First-principles data

When rhombohedral ordered MgTe0.5Se0.5 in R3m, no. 160 is calculated with diffusion Monte Carlo on cohesion (with LDA's fixed nodes, against r2SCAN+rVV10), the DMC correction to E_coh is -0.12 eV/atom.
When rhombohedral Mg2P2Se6 in R-3, no. 148 is calculated with diffusion Monte Carlo on cohesion (with LDA's fixed nodes, against r2SCAN+rVV10), the DMC correction to E_coh is -0.15 eV/atom.
We ran diffusion Monte Carlo on cohesion (with LDA's fixed nodes, against r2SCAN) on anti-PbCl2-type dicesium selenide and found that its DMC correction to E_coh is 0.11 eV/atom.
When tetragonal Cs3Mg2Cl7 (cesium magnesium chloride) in I4/mmm, no. 139 is calculated with diffusion Monte Carlo on cohesion (with LDA's fixed nodes, against r2SCAN), the DMC correction to E_coh is 0.11 eV/atom.
We ran diffusion Monte Carlo on cohesion (with LDA's fixed nodes, against r2SCAN+rVV10) on tetragonal KMgP (potassium magnesium phosphide) in P4/nmm, no. 129 and found that its DMC correction to E_coh is -0.17 eV/atom.
When monoclinic Al(SeH)Se in Pm, no. 6 is calculated with diffusion Monte Carlo on cohesion (with LDA's fixed nodes, against r2SCAN), the DMC correction to E_coh is 0.02 eV/atom.
When rhombohedral CsSbO3 in R-3, no. 148 is calculated with diffusion Monte Carlo on cohesion (with LDA's fixed nodes, against r2SCAN+rVV10), the DMC correction to E_coh is 0.00 eV/atom.
We ran diffusion Monte Carlo on cohesion (with LDA's fixed nodes, against r2SCAN) on tetragonal BeAl2SiN4 in I-42m, no. 121 and found that its DMC correction to E_coh is -0.01 eV/atom.
When rhombohedral K4BeAs2 (potassium beryllium arsenide) in R-3m, no. 166 is calculated with diffusion Monte Carlo on cohesion (with LDA's fixed nodes, against r2SCAN+rVV10), the DMC correction to E_coh is -0.16 eV/atom.
When orthorhombic SrCaSi (strontium calcium silicide) in Pnma, no. 62 is calculated with diffusion Monte Carlo on cohesion (with LDA's fixed nodes, against r2SCAN+rVV10), the DMC correction to E_coh is -0.33 eV/atom.
When rock-salt KCl in Fm-3m is calculated with diffusion Monte Carlo on cohesion (with LDA's fixed nodes, against r2SCAN), the DMC correction to E_coh is 0.04 eV/atom.
We ran diffusion Monte Carlo on cohesion (with LDA's fixed nodes, against r2SCAN) on orthorhombic Ba4MgSi2N6 in Fddd, no. 70 and found that its DMC correction to E_coh is -0.09 eV/atom.
We ran diffusion Monte Carlo on cohesion (with LDA's fixed nodes, against r2SCAN) on X2-Sc2SiO5 in C2/c and found that its DMC correction to E_coh is -0.05 eV/atom.
We ran diffusion Monte Carlo on cohesion (with LDA's fixed nodes, against r2SCAN) on tetragonal K2Na4Be2O5 (potassium sodium beryllium oxide) in P4_2/mnm, no. 136 and found that its DMC correction to E_coh is -0.04 eV/atom.
We ran diffusion Monte Carlo on cohesion (with LDA's fixed nodes, against r2SCAN) on chalcopyrite magnesium silicon arsenide in I-42d, no. 122 and found that its DMC correction to E_coh is -0.03 eV/atom.
We ran diffusion Monte Carlo on cohesion (with LDA's fixed nodes, against r2SCAN+rVV10) on monoclinic YCl3 (yttrium trichloride) in C2/m, no. 12 and found that its DMC correction to E_coh is 0.00 eV/atom.